Calculations on CuIrW (P4/nmm, no. 129) (using the RuIrCu cell parameters) with DFT-HSE06 yield a calculated band gap of 0.00 eV.

Calculations on ClO2Rb (Cmcm, no. 63) (under biaxial strain of +1% in the (001) plane, other dimensions fixed) with r2SCAN+D4 yield a lowest optical phonon at the zone centre (negative if imaginary) of 25.14 cm⁻¹, a mean electronic relative permittivity of 2.451 and a long-wavelength refractive index (mean over directions) of 1.566.

With PBEsol+SOC, we obtain for CaCo2Si2 (I4/mmm, no. 139) a density of states within about 0.4 eV of the Fermi level of 0.521 states/eV per atom.

With DFT-PBEsol, we obtain for Ga4PBiSb2 (Pmm2) an elastic Debye temperature of 254.4 K.